According to PET-OMAD-S (machine-learned potential), bcc lithium (biaxially strained by -0.8% in the (001) plane) has an E_strain of 0.018 meV/atom and a mean biaxial stress (tension positive) of -0.005 GPa.
According to PET-OMAD-S (machine-learned potential), cubic diamond (carbon) (biaxially strained by +0.8% in the (001) plane) has an E_strain of 2.277 meV/atom and a mean biaxial stress (tension positive) of 8.168 GPa.
At the PET-MAD-S 1.6 (machine-learned potential) level, BeSO4 (space group I-4) (-2.4% biaxial strain in the (001) plane) shows an E_strain of 2.068 meV/atom and a mean biaxial stress (tension positive) of -1.207 GPa.
At the PBE+D4 level, rhombohedral sodium indate (NaInO2) (space group R-3m, no. 166) (-0.75% [0001] uniaxial strain) shows an E_strain of 0.365 meV/atom and a uniaxial normal stress (compression negative) of -0.973 GPa.
At the Tersoff (force field) level, 2H-silicon carbide (biaxially strained by +3% in the (10-10) plane) shows an E_strain of 29.91 meV/atom and a mean biaxial stress (tension positive) of 14.69 GPa.
According to PET-MAD-S 1.6 (machine-learned potential), rock-salt BaSe (space group Fm-3m) (-1% uniaxial strain along [110]) has an E_strain of 0.586 meV/atom and a uniaxial normal stress (compression negative) of -0.529 GPa.
At the Vashishta (force field) level, indium phosphide (InP) (+1.5% [001] uniaxial strain) shows an E_strain of 1.094 meV/atom and a uniaxial normal stress (compression negative) of 0.939 GPa.
At the MEAM (force field) level, platinum (Pt) (+4.5% [110] uniaxial strain) shows an E_strain of 14.04 meV/atom and a uniaxial normal stress (compression negative) of 6.155 GPa.